First-principles data

- NbTiO4 (P-4m2, No. 115), at 3 GPa: optB88-vdW magnetization M 0.2 μB per atom
- Nb2Co2SrO9 (Cmc21, No. 36): PBE+U magnetization M 0.0 μB per atom
- hcp Ru, -2.4% biaxial strain in the (11-20) plane: LDA N(E) within ~0.2 eV of E_F 0.733 states/eV per atom, average v_F 6.985 10⁵ m/s, E_strain 38.82 meV/atom, average in-plane stress (tensile positive) -20.18 GPa
- CuPt2Co6Fe5 (P4mm, No. 99): r2SCAN magnetization M 1.9 μB per atom